Calculated properties

When the reaction WOCl4 → WOCl3* + Cl* at a full inhibitor layer of aniline (bound by aniline + OH* → C6H6N* + H2O; 4.5 per nm²), less one molecule per cell, on a-Al₂O₃ with a surface OH coverage of 7.2 per nm² (1.11 nm² of surface per supercell) is calculated with HSE06-D3(BJ)//r2SCAN+rVV10 (remark: not checked against measurements; from a constrained structure, not a true saddle; its electronic state is in doubt; one patch of a glass that a learned potential made; the slab has a lower form), the activation barrier (from the adsorbed state) is 1.89 eV.
When the reaction N-H* + MoOCl4 → N-MoCl4(OH)* on NH₂-terminated α-cristobalite SiO₂(101) (4.9 NH₂/nm²) (1.63 nm² of surface per supercell) is calculated with rev-vdW-DF2//r2SCAN+rVV10 (remark: r2SCAN+rVV10 missed its lab check on barriers; other bonds change too; the saddle may be that of another motion; the slab has a lower form; the surface is metastable, as it has a lower form), the activation barrier (from the adsorbed state) is 1.40 eV and the transition-state energy (relative to the separated reactants) is 0.31 eV.
When the reaction O-H* + Ru(PhEt)(Et-chd) → O-Ru(Et-chd)(PhEt·H)* (Ru(PhEt)(Et-chd) = (1-ethyl-1,4-cyclohexadiene)(ethylbenzene)ruthenium) on amorphous Si2N2O with 1.7 NH2, 3.4 OH and 3.4 NH per nm² (1.18 nm² cell) is calculated with ωB97M-V//r2SCAN+rVV10 (remark: r2SCAN+rVV10 missed its lab check on barriers; a higher saddle may lie on the way; a lower path may exist; an unconfirmed saddle; crowded by its periodic images; its edge-sharing tetrahedra may be unusually reactive; one patch of a glass that a learned potential made; the slab has a lower form), the activation barrier (from the adsorbed state) is 1.97 eV and the transition-state energy (relative to the separated reactants) is 0.84 eV.
When the reaction C4H12NSi* → CH3* + C3H9NSi* at a full inhibitor layer of bis(dimethylamino)dimethylsilane (bound by SiMe2(NMe2)2 → SiC4H12N* + C2H6N*; 1.1 per nm²) on bare TiN(100) (1.78 nm² cell) is calculated with r2SCAN+rVV10 (remark: this method missed its lab check on layers' densities and losses), the activation barrier is 1.71 eV.